DFT results

formula	system	method	remark	result
a free-standing (-111) film of 6 cation layers cut from monoclinic (P21/c) ZrO2	bare, doped with 2 Dy for Zr and 1 O vacancy per 44 Å² cell, dopants in the second cation layer	PBEsol on r2SCAN+rVV10 geometries	not checked against measurements; includes a move of the O vacancy to the surface	ΔE_sol per Dy, C-type Dy2O3 → m-ZrO2 0.123 eV per Dy; Δ(E_vac,near − E_vac,far) on doping (faces near to and far from the dopants) -0.38 eV
vacuum-separated Hf0.5Zr0.5O2 (001) slab containing 6 cation layers and constructed from the monoclinic structure (space group P21/c)	2×1 lateral cell, Hf and Zr alternating plane by plane, bare surfaces, 2 Dy on Hf sites and 1 O vacancy per 53 Å² cell, dopants in the middle layers	one-shot HSE06 on r2SCAN+rVV10 orbitals and geometries	not checked against measurements	ΔE_sol per Dy, C-type Dy2O3 → m-HfO2 0.605 eV per Dy